Formula	Case	Method	Remark	+5/0 transition level above the VBM of bixbyite In2O3 [eV]
amorphous Al2O3/bixbyite In2O3(001) heterostructure containing a near-interface N_O center with extra H	in bixbyite In2O3, 7.2 Å from interface 1	DFT (r2SCAN)	one site in one model; the passivant doesn't stay bonded at the defect; includes a wider rearrangement of the stack; an unsure charge correction; its depth differs with its charge; the same calculation in HSE06 missed its lab check	0.53